DFT results

Crystal & Space group & Functional & Remark & Volume [Å³/atom] \\
\hline
NbWS2Se2 & P3m1 & GFN1-xTB (tight binding) & - & 17.6 \\
WAg & Cmmm & PW91+SOC & doubtful: it relaxed to a cell whose proportions differ from the given one's by over 8% & 16.8 \\